Calculated properties

Calculations on O-vacancy-assisted migration of O-site Cl in α-aluminium oxide (space group R-3c) (path: the lowest for long-range travel, charge +3) with r2SCAN (remark: a rival form or path lies close; the pair may not be bound; not checked against measurements) yield a ΔVm (> 0 if the migration barrier rises under compression) of 4.5 Å^3, a dE_m/dε for in-plane biaxial strain, (001) plane (ε > 0 in tension) of -294 meV/%, a min. dE_m/dε over orientations (uniaxial stress ∥ [100], tensile ε > 0) of -112 meV/% and a maximum strain derivative of the migration barrier over orientations, uniaxial stress along [100] (tensile strain positive) of -92 meV/%.
Calculations on the reaction HfCp2Cl2 → C10H9Cl2Hf* + H* (by C-H scission; HfCp2Cl2 = dichlorobis(cyclopentadienyl)hafnium) at a full inhibitor layer of acetylacetone (enol) (bound by Hacac → C5H7O2* + ½ H2; 2.5 per nm²), less one molecule per cell, on clean Ru(0001) (1.57 nm² cell) with optB88-vdW//r²SCAN+rVV10 (remark: not checked against measurements) yield a transition-state energy referenced to the reactants at infinite separation of -0.12 eV, a reaction barrier from the adsorbed state of 1.01 eV, a ΔE‡ shift of the TS level by the inhibitor (inhibited − uninhibited, best site on each) of 1.25 eV and a ΔE, separated reactants → adsorbed products of -0.42 eV.
Calculations on the reaction Ru(chd)(CO)3 → Ru(chd)(CO)2* + CO (Ru(chd)(CO)3 = tricarbonyl(1,3-cyclohexadiene)ruthenium) on amorphous TiO2 surface bearing 4.1 OH groups per nm² (1.46 nm² cell, gas at 10 Pa) with transition-state theory on r²SCAN+rVV10 (remark: this method missed its lab check on sticking probabilities; a lower path may exist; one patch of a glass that a learned potential made) yield a log10 of the net turnover frequency in s⁻¹ at 150 °C, neglecting competing reactions of -10.6, a log10 of the net turnover frequency in s⁻¹ at 250 °C, neglecting competing reactions of -8.8, a log10 of the net turnover frequency in s⁻¹ at 350 °C, neglecting competing reactions of -7.5 and a log10 of the net turnover frequency in s⁻¹ at 450 °C, neglecting competing reactions of -6.6.
With ωB97M-V//r²SCAN+rVV10, we obtain for the reaction O-H* + Ru(tmm)(CO)3 → O-Ru(CO)3(tmm·H)* (Ru(tmm)(CO)3 = tricarbonyl(trimethylenemethane)ruthenium) at a full inhibitor layer of butanoic acid (bound by nPrCOOH + OH* → C4H7O2* + H2O; 3.4 per nm²), less one molecule per cell, on amorphous SiO2 surface bearing 4.1 OH groups per nm² (1.45 nm² cell) (remark: not checked against measurements; an unconfirmed saddle; one patch of a glass that a learned potential made; the slab has a lower form) a transition-state energy referenced to the reactants at infinite separation of 0.37 eV, a reaction barrier from the adsorbed state of 1.03 eV and a ΔE‡ shift of the TS level by the inhibitor (inhibited − uninhibited, best site on each) of 0.24 eV.
With r2SCAN, we obtain for beryllium- and hafnium-codoped wurtzite GaN, with 25% and 25% of cation sites occupied, respectively (stress-free, one quasi-random Ga24Be12Hf12N48 cell) (remark: not checked against measurements) a thickness-mode electromechanical coupling coefficient kt² of 7.5 %.
With RPBE//rev-vdW-DF2, we obtain for the reaction Pt(cod)* → Pt(cyclo[CH2CH2CHCHCH2CHCHCH])* + H* on Si-terminated PtSi(011) (axes b < a < c) (cod: 1,5-cyclooctadiene) (remark: this method puts whole depositions too far uphill) a reaction energy with each species adsorbed separately of -0.06 eV.
Calculations on the third transition state in the aqueous cleavage of the In-O bond of In(OH)2(H2O)-OIn(OH)2(H2O) (a cluster model of In2O3) by H2SO4 (3 further explicit waters, etchant at 1 mol/L, its parts already together, a path on which the metal first binds the new group; at this point: In-O breaks) with B3LYP-D4/C-PCM yield an In–O distance to the leaving group of 3.260 Å and a magnitude of the imaginary wavenumber of 115 cm^-1.
Calculations on an In atom (bonded to 5 O; 3.90 Å from the defect) at an O vacancy (charge +2; the missing O was bonded to 2 In and 1 Zn; nearest metals Zn at 2.2 Å, In at 2.3 Å, In at 2.7 Å, Zn at 3.2 Å and In at 3.3 Å) in amorphous indium gallium zinc oxide with an atomic ratio of In:Ga:Zn = 5:1:3 with r2SCAN (remark: not checked against measurements; a learned potential made the glass; without the cell's charged background, about 0.2 eV higher per unit of positive charge; with the core hole its sign may differ) yield an In 1s binding energy shift without final-state effects, relative to the In average in the defect-free film of 0.26 eV and an initial-state In 1s core-level binding energy shift relative to the same atom in the defect-free structure of 0.21 eV.
Calculations on a Cl atom (in ClMoO2; bonded to Mo) of the adsorbed product of the step O-H* + MoO2Cl2 → O-MoO2Cl* + HCl on Si(100)-(2×1) with one OH and one H coadsorbed on each dimer in a non-alternating arrangement along the row (coverage 0.85 per nm²) with r²SCAN on r²SCAN+rVV10 geometries (remark: the product may have lower forms; less sure, as electrons probably drifted into a level that the hole pulls down) yield an atoms-in-molecules (AIM) charge on Cl with the core vacancy present and its charge counted of 0.12 e and a core-hole-induced increase in the adsorbate's Bader electron count (overestimates CT) of 0.32.
With ωB97M(2)//PBE0-D3(BJ), we obtain for the gas-phase reaction ScCp2Cl → ScCpCl + Cp (remark: not checked against measurements) an enthalpy of reaction at 298 K of 427.8 kJ/mol.
With rev-vdW-DF2, we obtain for HNMe2 adsorbed on Ir(111), with a quarter layer of O in fcc hollows (2×2) (coverage 0.98 per nm², intact) (remark: not checked against measurements) an adsorbate binding energy Eb (more negative = stronger binding) of -1.61 eV.
With RPBE//rev-vdW-DF2, we obtain for HfCl2 adsorbed on the Si-terminated HfSi(210) surface (b < c < a) (remark: the same calculation in rev-vdW-DF2 missed its lab check) a formation energy referenced to solid Hf and gas-phase HCl and H2 of -3.32 eV.
Calculations on the gas-phase protolysis Rh(Me-amd)(CO)2 + HCOOH → Rh(HCOO)(CO)2 + HMe-amd (HMe-amd: N,N'-dimethylacetamidine, Me-amd: N,N'-dimethylacetamidinate) with PBE0-D3(BJ)//ωB97X-D3(BJ) (remark: the same calculation in ωB97M-V missed its lab check on transition metals' reaction enthalpies) yield a ΔH_rxn at 298 K of 19.8 kJ/mol.
Calculations on the O atom (of those within 4 Å) whose 1s level changes most at an O vacancy (charge 0) in amorphous In-Ga-Zn oxide (In:Ga:Zn = 1:3:6) with LAK with a full core hole on r²SCAN geometries (remark: such values missed their lab check; a learned potential made the glass; some sites may ionize in a larger cell; some sites include a lasting rearrangement of the glass) yield a mean O K-edge XAS centroid shift over 17 sites, relative to the same atom in the defect-free structure of -0.03 eV, an O K-edge XANES centroid shift vs. the same atom without the defect (min of 17 sites) of -0.24 eV, an O K-edge XANES centroid shift vs. the same atom without the defect (max of 17 sites) of 0.26 eV, a 1σ dispersion of the change in X-ray absorption centroid position at the oxygen K edge over 17 sites of 0.14 eV, a mean O K-edge XAS centroid shift for the 3 sites bonded to 2 Ga and 1 Zn, relative to the same atom in the defect-free structure of -0.01 eV and a mean O K-edge XAS centroid shift for the 6 sites bonded to 1 Ga and 3 Zn, relative to the same atom in the defect-free structure of -0.05 eV.
Calculations on the gas-phase dissociative electron attachment e⁻ + PH2(OSiMe3) → PH2⁻ + OSiMe3 with ωB97M-V//ωB97X-D3(BJ) (remark: not checked against measurements) yield a thermochemical reaction threshold ΔE(0 K) of 2.76 eV.
Calculations on a C atom (in CH3AlCl; bonded to 3 H and Al) of reacted AlMe2Cl (split into CH3AlCl (on O) and CH3 (on O)) on bare amorphous InGaZnO4 (coverage 0.86 per nm²) with PBEsol ΔSCF on r²SCAN+rVV10 geometries (remark: not checked against measurements; one small patch, and a learned potential made the glass; other products may be lower) yield a C 1s binding energy shift relative to C bonded to 3 H and Al in gas-phase AlMe2Cl of -0.59 eV.
Calculations on the aqueous cleavage of the Sn-O bond of Sn(CH3)(OH)2-OSn(OH)2CH3 (a cluster model of a tin-oxo resist) by HO2⁻ (keeping its O-O bond) (3 further explicit waters, etchant at 1 mol/L, a path on which the metal first binds the new group) with ωB97M-V/C-PCM//B3LYP-D4 (remark: this method missed its lab check; rough, as its top isn't a saddle; the metal has fewer neighbors than in many solids, so may react far more easily than its film; the metal may hold too few waters; ωB97M-V's barriers on metals are below measured ones; forms with a further bridge, which can be much lower, were left out) yield an effective activation Gibbs energy at 25 °C (maximum rise above the lowest preceding minimum, reactants included) of 44.7 kJ/mol and a decadic logarithm of the Eyring–Polanyi rate per bond in s⁻¹ at 25 °C with etchant at 1 mol dm⁻³ of 5.0.
Calculations on the gas-phase dissociation AcOMe → CH3C(O)OCH2 + H (parent molecule: methyl acetate) with ωB97M-V//ωB97X-D3(BJ) (remark: not checked against measurements; a structure keeps a stray imaginary mode) yield a D_0 of 4.17 eV.
With a collision-limit estimate on r²SCAN-D4//PBE0-D3(BJ), we obtain for the gas-phase reaction Zr(SiH3)(NMe2)3 → Zr(NMe2)3 + SiH3 (remark: not checked against measurements) an upper bound on log10(k∞/s⁻¹) at 200 °C of -10.6, an upper bound on log10(k∞/s⁻¹) at 300 °C of -5.5 and an upper bound on log10(k∞/s⁻¹) at 400 °C of -2.0.
Calculations on a Zn atom (bonded to 3 O at 1.98 to 2.12 Å and 1 C at 2.00 Å; bonded to the added C; 3.6 Å into the amorphous InGaZn4O7 from the interface) at C on O's site with added H (charge -1; 1.6 Å into the amorphous InGaZn4O7 from the interface) in a stack of amorphous Al2O3 on an amorphous InGaZn4O7 substrate with HSE06 (remark: one small model of the interface; a lower structure may be missing) yield a zinc partial atomic charge (IAO scheme, ground state) of 1.41 e.
Calculations on perovskite SrTiO3 with 1 La for Sr and 1 Al for Ti in 4 formula units (lowest arrangement found, (001) film at -3% biaxial strain, space group P2) with r²SCAN+rVV10 (remark: not checked against measurements; for one orientation of the dopants) yield an average Al bond length of 1.884 Å, a d_min of Al bonds of 1.850 Å, an effective CN of Al atoms of 5.8, a Δr_max(Al) from the ideal site of 0.00 Å and a Δr_max(O) from the ideal site of 0.40 Å.
Calculations on a Zn atom (neighbours O at 1.94, 1.97 and 1.99 Å; H at 1.70 Å; nearest metal In at 2.97 Å; 1.7 Å from the defect) at an O vacancy holding one H (charge +1; as H on metal; the missing O was bonded to 1 In, 1 Ga and 2 Zn; nearest metals Zn at 1.8 Å, Zn at 2.1 Å, In at 2.5 Å, Ga at 2.9 Å and Zn at 3.4 Å) in amorphous indium gallium zinc oxide with an atomic ratio of In:Ga:Zn = 4:2:3 with HSE06 on r²SCAN geometries (remark: such values missed their lab check; a learned potential made the glass) yield a ⁶⁷Zn quadrupolar coupling constant C_Q of 17.0 MHz and an electric-field-gradient (EFG) asymmetry η of 0.14.
With optB88-vdW//rev-vdW-DF2, we obtain for CF2C(O)CC(CF)O adsorbed on the Cu(111) surface (remark: the same calculation in rev-vdW-DF2 missed its lab check) a ΔE_form (ref. H2O(g), CH4(g), HF(g), H2(g)) of 11.42 eV.
Calculations on anatase TiO2 with 1 Y for Ti and 1 Cl for O in 16 formula units (lowest arrangement found, stress-free, space group Pm, the ideal anatase cell's axes a ≤ b, single domain at 0 K and fixed strain) with LDA (remark: the same calculation in r2SCAN+rVV10 missed its lab check; a very soft mode makes the permittivity uncertain along one axis; the cell is polar, so this may be a frozen ferroelectric's response; its symmetry isn't settled; one mode may be slightly unstable) yield a lower bound on the mean static permittivity of 47, a static dielectric constant along a of 45.4, a lower bound on the static permittivity along b of 69 and a c-axis static κ of 26.6.